[LDA] Pb2CdCl6 in P3m1: hole effective mass (harmonic mean over directions) = 0.946 m_0, Hill shear modulus = 9.53 GPa, E_VRH = 25.28 GPa, C11 = 44.30 GPa, C12 = 24.57 GPa